## tetragonal Fe₄Co₅ (No. 139)
PBEsol results
largest atom-resolved magnetic moment: 2.60 Bohr magnetons
saturation magnetization: 2.25 T
absolute DOS spin polarization at EF: 66 %
energy by which FM order is favored over the best competing order: 142 meV per magnetic atom

## orthorhombic Ti₃InO (No. 63)
r²SCAN results
remark: the magnetic order is undecided
largest atom-resolved magnetic moment: 0.18 Bohr magnetons
saturation magnetization: 0.00 T
absolute DOS spin polarization at EF: 0.00 %
energy by which FM order is favored over the best competing order: -1 meV per magnetic atom

## triclinic Cu₂₀O₈(AsO₄)₇(SO₄) (No. 1)
r2SCAN+U results
remark: the magnetic order is undecided
largest atom-resolved magnetic moment: 0.70 Bohr magnetons
saturation magnetization: 0.00 T
absolute DOS spin polarization at EF: 9 %
energy by which FM order is favored over the best competing order: -7 meV per magnetic atom

## tetragonal TiMnPt₂ (No. 123)
r²SCAN results
largest atom-resolved magnetic moment: 3.65 Bohr magnetons
saturation magnetization: 0.57 T
absolute DOS spin polarization at EF: 93 %
energy by which FM order is favored over the best competing order: 173 meV per magnetic atom

## monoclinic V₃Si₂O₈ (No. 14)
HSE06 results
largest atom-resolved magnetic moment: 2.22 Bohr magnetons
saturation magnetization: 0.00 T
energy by which FM order is favored over the best competing order: -14 meV per magnetic atom

## hexagonal Cr₄OsGaC₂ (No. 187)
r²SCAN results
largest atom-resolved magnetic moment: 1.30 Bohr magnetons
saturation magnetization: 0.00 T
absolute DOS spin polarization at EF: 0.00 %
energy by which FM order is favored over the best competing order: -28 meV per magnetic atom

## monoclinic Ca₂₃GaSn₄O₃₂ (No. 8)
r2SCANh results
remark: the magnetic order is undecided
largest atom-resolved magnetic moment: 0.16 Bohr magnetons
saturation magnetization: 0.01 T

## rhombohedral MgZr₆O₁₂ (No. 148)
r2SCAN+rVV10 results
largest atom-resolved magnetic moment: 0.12 Bohr magnetons
saturation magnetization: 0.10 T
absolute DOS spin polarization at EF: 55 %
energy by which FM order is favored over the best competing order: 7 meV per magnetic atom

## tetragonal Ti₂NbMo₂ (No. 139)
r²SCAN results
remark: the magnetic order is undecided
largest atom-resolved magnetic moment: 0.34 Bohr magnetons
saturation magnetization: 0.12 T
absolute DOS spin polarization at EF: 9 %
energy by which FM order is favored over the best competing order: 0.0 meV per magnetic atom

## Cu2MnIn (Fm-3m)
r²SCAN results
largest atom-resolved magnetic moment: 3.98 Bohr magnetons
saturation magnetization: 0.80 T
absolute DOS spin polarization at EF: 23 %
energy by which FM order is favored over the best competing order: 53 meV per magnetic atom
experimental value: saturation magnetisation = 0.77 T (low temperature, T to 0 K)

## hexagonal Ti₄GeN₂ (No. 194)
r²SCAN results
remark: the magnetic order is undecided
largest atom-resolved magnetic moment: 0.23 Bohr magnetons
saturation magnetization: 0.00 T
absolute DOS spin polarization at EF: 0.00 %
energy by which FM order is favored over the best competing order: -1 meV per magnetic atom

## tetragonal MoFe₃₁Pd₃₂ (No. 139)
r²SCAN results
largest atom-resolved magnetic moment: 3.30 Bohr magnetons
saturation magnetization: 1.42 T
absolute DOS spin polarization at EF: 56 %
energy by which FM order is favored over the best competing order: 18 meV per magnetic atom